Calculated properties

| crystal | case | method | remark | result |
|---|---|---|---|---|
| bilayer of GaSe-type Ga2SeTe (Se-Ga-Ga-Te from the bottom) on GaSe-type Ga2SeTe (Te-Ga-Ga-Se from the bottom) with its upper layer shifted 5/12 of the cell's long diagonal from AbbA AccA stacking | sites lettered from the bottom, anions in capitals, AbbA BaaB is at 1/3 | r2SCAN+rVV10 | not checked against measurements | E − E(AbbA BaaB) 8.75 meV per unit cell; interlayer spacing d (between the facing atomic planes) 3.332 Å |
| bilayer of GaSe-type GaInSe2 (Se-In-Ga-Se from the bottom) on GaSe-type GaInSe2 (Se-Ga-In-Se from the bottom) in AbbA CbbC stacking | stacking sequence read from the bottom up, capital letters denote anions | r2SCAN+rVV10 | not checked against measurements | E − E(AbbA BaaB) 4.04 meV per unit cell; interlayer spacing d (between the facing atomic planes) 3.191 Å; out-of-plane rigid-layer mode frequency 22.4 cm^-1 |